formula & space group & case & theory & remark & result & expt. \\
\hline
ordered PbS0.5Te0.5 & R-3m & - & GW (G0W0@r²SCAN) & - & computed bandgap energy 1.0 eV & - \\
Mn3Sr2As2O2 & I-4m2 & keeping the Ba2Mn3As2O2 lattice & r2SCAN & - & mean nearest-neighbor separation 2.457 Å; average Sr-site bond length (4 nearest neighbors) 2.691 Å & - \\
Al2CoY & Cmcm & - & PBEsol & - & mean atomic volume 17 Å³/atom & - \\
AuAgMg4Eu2 & Amm2 & - & r2SCAN & - & mean atomic volume 25 Å³/atom & - \\
Na2SeO4 & I-42m & keeping the Na2TeO4 lattice & HSE06 & - & computed bandgap energy 5.6 eV & - \\
spinel Ni2GeO4 & - & external pressure of 12 GPa & HSE06 & - & a 8.089 Å; ρ 6.375 g/cc; mean nearest-neighbor separation 1.830 Å; shortest bond length from Ni to its first coordination sphere 2.021 Å; maximum distance from Ni to its first-shell neighbors 2.021 Å; volumetric change -5.040 % & Ni2GeO4 (spinel, Fd-3m) at ambient pressure: a = 8.221 Å \\
PtRu & Pm-3m & - & HSE06 & - & mean atomic volume 15 Å³/atom & - \\
Ga2TeSH2 & P1 & - & PET-OMat-S+D3(BJ) (machine-learned potential) & doubtful: the cell and its end members may not have kept one structure & energy of mixing ΔE_mix (reference states: GaSH and GaTeH, both in space group P1) 16.39 meV per atom & - \\
RbYF4 & P4/mmm & - & PBEsol & without LO-TO splitting & highest phonon wavenumber at q = 0 (without LO–TO splitting) 410 1/cm & - \\
Mo2Ta & Cmcm & - & HSE06 & - & computed bandgap energy 0.0 eV & - \\
CuPtZr4 & Cmmm & - & optPBE-vdW & - & electronic density of states near the Fermi level (within about 0.2 eV) 0.748 states/eV per atom & - \\
K2TlAsBr6 & R3 & - & r2SCAN & - & E_f -1.3 eV/atom & - \\
Pd2LaCaAs2 & P-3m1 & +3.6% axial strain in the [11-20] direction & r2SCAN & - & computed bandgap energy 0.0 eV & - \\
MgSnF6 & Fm-3m & - & r2SCAN & - & lowest q = 0 optical phonon frequency ν_opt (minus sign if imaginary) -49.92 1/cm; average electronic part of the relative permittivity 1.881; mean long-wavelength refractive index 1.371; signed birefringence (n_ε − n_ω) 0.000 & - \\
Nb2InScO8 & P2 & - & LDA & doubtful & hole conductivity effective mass (directional harmonic mean) 2.286 m0 & - \\
Sn4Cr & Im-3m & keeping the CrAl4 lattice & HISS & - & lowest q = 0 optical phonon frequency ν_opt (minus sign if imaginary) -73.54 1/cm & - \\